| crystal | space group | theory | ΔHf [eV/atom] |
|---|---|---|---|
| Ba₄HfTi₃O₁₂ | R3m, no. 160 | DFT-r2SCAN | -3.46 |